Simulation summary

ZrO2 in the monoclinic P21/c phase with cation-site fractions of 3.12% La and 3.12% Sc and a compensating O-site vacancy fraction of 1.56%, cell and ions relaxed to zero stress, single Zr30LaScO63 SQS cell / r²SCAN+rVV10 / Z*(La), mean: 4.36 e / Z*(Zr), mean: 5.28 e / Z*(Sc), mean: 4.02 e / Z*(O), mean: -2.65 e